DFT results

BaPdIn6 [P4/mmm] was studied in DFT-r2SCAN, where its volume equals 26.6 Å³/atom. Within DFT-r2SCAN, ordered Ga0.25Al0.75N [Pmn21] is found to have a formation energy of -1.39 eV/atom. Within r²SCAN+U, BaDy2NiO5 [Immm] (remark: 4f moments left out) is found to have a largest atomic moment of 1.60 μB, a magnetisation of 0.00 T and a lead of parallel spins over the best other order of -58 meV per magnetic atom. Within an optimally tuned hybrid, Li2CaSiO4 [I-42m] is found to have a calculated band gap of 8.92 eV. Sc4Rh7As6 [Im-3m] was studied in DFT-r2SCAN, where its width of the hyperbolic range of photon energy equals 0.00 eV, its chroma C* equals 3, its lightness L* equals 76, its redness a* equals 0.00, its yellowness b* equals 3 and its least plasma energy over polarisations equals 2.88 eV. Within DFT-r2SCAN, BaZn2BeO4 [I-42m] is found to have a lattice thermal conductivity along a at 300 K by the Boltzmann equation in r2SCAN of 5.55 W/(m K), a lattice thermal conductivity along b at 300 K by the Boltzmann equation in r2SCAN of 5.55 W/(m K), a lattice thermal conductivity along c at 300 K by the Boltzmann equation in r2SCAN of 4.00 W/(m K), a free path beyond which half of the heat is carried at 300 K by the Boltzmann equation in r2SCAN of 26.4 nm, a mean lattice thermal conductivity with one isotope of each element at 300 K by the Boltzmann equation in r2SCAN of 5.09 W/(m K) and a share of the heat-carrying phonons' scattering that is by four-phonon collisions at 300 K by the Boltzmann equation in r2SCAN of 5.4 %. Within r²SCAN+rVV10, Mg2In2Se4S [P-3m1] is found to have a free path beyond which half of the heat is carried at 300 K by the Boltzmann equation in r2SCAN of 25.9 nm, a mean lattice thermal conductivity with one isotope of each element at 300 K by the Boltzmann equation in r2SCAN of 2.76 W/(m K), a share of the heat-carrying phonons' scattering that is by four-phonon collisions at 300 K by the Boltzmann equation in r2SCAN of 18.1 % and a lattice thermal conductivity in r2SCAN with dispersion forces at 300 K in the best direction of 3.7 W/(m K). Within DFT-r2SCAN, MgZr3Zn4 [I4/mmm] is found to have a resistivity at 300 K of a square wire 8 nm wide in r2SCAN, with any correction for spin-orbit coupling of 56.4 μΩ cm, a Drude lifetime of the electrons at 300 K in r2SCAN, with any correction for spin-orbit coupling of 17.1 fs, a phonon-limited resistivity at 77 K by Ziman's formula in r2SCAN, with any correction for spin-orbit coupling of 6.13 μΩ cm, a plasma energy in r2SCAN, with any correction for spin-orbit coupling of 2.83 eV, a rise of the phonon-limited resistivity with temperature at 300 K in r2SCAN, with any correction for spin-orbit coupling of 0.357 % per K and a ratio of the highest to the lowest resistivity by direction of 1.63. Within r²SCAN+D4, ZnAl [R-3m] is found to have a net magnetic moment of 0.00 μB/atom. Within r²SCAN+rVV10, the (111) surface of Ag5SbS4 [Cmc21] is found to have a surface energy of 0.49 J/m2. Within phonons at Γ and the response to a field (r²SCAN+rVV10), Ag2MgSiTe4 [I-42m] is found to have a static permittivity, as AMSET was given it of 9.8 and a polar phonon's effective energy of 28 meV. Within DFT-r2SCAN, InAl2N3 [P63mc] is found to have a net magnetic moment of 0.00 μB/atom. Y9In3N2 [P-3m1] was studied in r²SCAN, with independent particles, where its film's extinction coefficient k at 193 nm equals 1.84 and its film's refractive index n at 193 nm equals 1.08. Within DFT-r2SCAN, the (101) facet of tetragonal Mn2B is found to have a work function of 4.07 eV. The (0001) surface of SrMg5Bi4 [P-3m1] was studied in r²SCAN+rVV10, where its ionization energy equals 4.12 eV. Ta2Se [P4/nmm] was studied in Eliashberg theory (on r²SCAN's linear response, with PBEsol's spin-orbit correction), where its logarithmic mean energy of the phonons that couple in r2SCAN, with any correction for spin-orbit coupling equals 12.0 meV. AgMgInTe3 [Cm] was studied in r²SCAN+rVV10, without spin-orbit coupling, over all directions, where its mean electron effective mass equals 0.14 m_e. Within r²SCAN+rVV10, the (010) facet of NaAuP [Cmce] is found to have a surface energy of 0.33 J/m2. Within isotropic Eliashberg theory in r²SCAN, Dy4PdGa12 [Im-3m] is found to have a superconducting temperature by isotropic Eliashberg theory of 0.0 K. Within Boltzmann equation in r²SCAN, LiMgAlMo3O12 [Pna21] (temperature: 300) is found to have a mean width of the phonons, as a share of their frequency, at 300 K by the Boltzmann equation in r2SCAN of 5.52 % and a share of the lattice thermal conductivity that is tunnelling between modes at 300 K by the Boltzmann equation in r2SCAN of 66.75 %. Within r²SCAN+U, with HSE06's ε∞, SrLaFeSnO6 [Pc] is found to have a highest vibration at Γ, with the longitudinal shift of 705 cm⁻¹. Ti6CO2 [P-31m] was studied in DFT-r2SCAN, where its density equals 4.94 g/cm³, its energy above competing phases equals 53 meV/atom, its cohesive energy equals 6.14 eV/atom and its states at Fermi level equals 0.78 per eV per atom. Within Boltzmann equation in r²SCAN+U, Na3MoO4 [Pmn21] is found to have a share of the lattice thermal conductivity that is tunnelling between modes at 300 K by the Boltzmann equation in r2SCAN+U of 12.96 % and a mean width of the phonons, as a share of their frequency, in r2SCAN+U at 300 K of 3.3 %. Within DFT-r2SCAN, CdSnSb2 [I-42d] is found to have a shear modulus of 20 GPa and a Young's modulus of 52 GPa. Within DFT-r2SCAN, InB3O6 [C2] is found to have a bulk modulus of 93 GPa. Within DFT-r2SCAN, SrPdIn2 [Cmcm] is found to have a net magnetic moment of 0.00 μB/atom. Within DFT-r2SCAN, Hf2Zr2C3 [C2/c] is found to have a density of 9.33 g/cm³, an energy above competing phases of 1 meV/atom, a cohesive energy of 7.67 eV/atom and a states at Fermi level of 0.26 per eV per atom. Within DFT-r2SCAN, Nd4Mg3Co2 [P2/m] is found to have a bulk modulus of 41 GPa. The (100) facet of orthorhombic perovskite KNbO3 was studied in r²SCAN+rVV10, where its surface energy equals 1.12 J/m2. Within DFT-r2SCAN, FeAg [P4/mmm] is found to have a density of 9.10 g/cm³, an energy above competing phases of 394 meV/atom, a cohesive energy of 3.37 eV/atom and a states at Fermi level of 0.54 per eV per atom. The (100) facet of Mo3Re2C [P4132] was studied in DFT-r2SCAN, where its surface energy equals 2.82 J/m2. Within DFT-r2SCAN, the (100) facet of Ag2CdGeS4 [Pna21] is found to have a surface energy of 0.28 J/m2.